La3Pt4ZnCd3 in Cm, #8 was studied in PBEsol, where its E_f equals -0.75 eV per atom.

SrCa3Pd2Ni2As8 in Cm, #8 was studied in LDA (remark: doubtful: it includes the strain energy of another functional's geometry), where its E_f equals -0.74 eV per atom.

As measured, SiO2 (C2/c) has a formation enthalpy of -216.4 kcal/mol (coesite). coesite (SiO2) in C2/c was studied in r2SCAN, where its E_f equals -3.01 eV per atom.

Within LDA, MgY2Ni in P4/mmm, #123 (remark: doubtful: it includes the strain energy of another functional's geometry) is found to have an E_f of -0.22 eV per atom.